| Formula | Symmetry | System | Theory | Volume per atom [Å^3/atom] |
|---|---|---|---|---|
| AlBAs2 | R3m | at 10 GPa | PBEsol | 16 |